Computed values

With LAK on r²SCAN geometries, we obtain for an In atom (with a share of the trapped electrons; neighbours O at 2.06, 2.21, 2.41 and 2.42 Å; nearest metal In at 2.85 Å; 2.13 Å from the defect) at an O vacancy holding one H (charge -1; as H on metal; the missing O was bonded to 2 In, 1 Ga and 1 Zn; nearest metals In at 1.3 Å, In at 2.1 Å, Ga at 2.3 Å, Zn at 2.7 Å and Ga at 3.4 Å) in a-InGaZnO$_{4}$ cooled at a rate of 3 × 10¹² K/s (remark: such values missed their lab check, which had only other elements; a learned potential made the glass; metals trap two of the electrons, and in HSE06 such forms are almost never as stable as charge +1; the sign means little, as η is near 1) a nuclear quadrupole interaction constant C_Q(¹¹⁵In) of -366 MHz and an EFG asymmetry parameter η of 0.95.
With DD-r²SCAN, we obtain for B on Si's site next to C on Si's site in beta-Si3N4 (space group P63/m) (in its lowest form at each charge) (remark: the supercell may bias an open shell's anisotropy; not checked against measurements) a rate of change of the formation energy with equibiaxial tensile strain in (001), charge +1, Fermi level at the top of the valence band of 50 meV/%, a dE_f/dε for uniaxial stress ∥ [100] (ε > 0 in tension, q = +1, E$_{F}$ = E$_{VBM}$, min. over orientations) of -37 meV/% and a max ∂E$_{form}$/∂ε for [100] uniaxial stress, tension positive, maximum taken over orientations, charge state q = +1, ε$_{F}$ = VBM of 95 meV/%.
Calculations on gaseous Ti(NMe2)⁺ (triplet, cation of: (dimethylamido)titanium) with ωB97X-D3(BJ) yield a zero point energy (ZPE) of 2.222 eV.
With ωB97M-V//ωB97X-D3(BJ), we obtain for gaseous FeH (name: iron monohydride) a Fe 4s weight in the excess-electron MO of the relaxed anion of 46 %, a H 1s weight in the excess-electron MO of the relaxed anion of 24 %, a proportion of the additional electron's orbital in the relaxed negative ion not described by the free atoms' occupied shells of 28 % and a r$_{rms}$ of the extra electron's orbital in the relaxed anion of 2.3 Å.